{"formula": "BaSrIn", "sg": "I4mm", "xc": "r2SCAN", "average Bader volume of Ba [Å³]": 40.8, "average Bader volume of Sr [Å³]": 33.0, "average Bader volume of In [Å³]": 59.5}